DFT results

CaVP2O7 [P-1] by r²SCAN+U => formation energy -2.79 eV/atom
Zr2C [P-3m1] by r2SCAN => volume 17.4 Å³/atom
AgCdInSe$_3$ [C222$_1$], (011) face by r²SCAN+rVV10 => surface energy 0.47 J/m2
LuNi5 [P6/mmm] by r2SCAN => largest atomic moment 0.52 μB, magnetisation 0.29 T, size of the spin polarisation at Fermi level 52 %, lead of parallel spins over the best other order 26 meV per magnetic atom
LaMg5Ir2 [Immm] by r2SCAN => net magnetic moment 0.00 μB/atom
cubic spinel zinc thioaluminate, (310) face by r²SCAN+rVV10 => surface energy 0.88 J/m2
MgAu$_2$Ga [P6$_3$/mmc] by r²SCAN+rVV10 => net magnetic moment 0.00 μB/atom
calcium metasilicate (CaSiO$_3$) [P2$_1$/c] by DD-r²SCANH => calculated band gap 8.76 eV